According to r²SCAN, PbHg2ZnTe4 (P-4m2) has a volume per atom of 36 A^3/atom. At the r²SCAN level, ZnAlGaSe2STe (P1) shows a static relative permittivity of 9.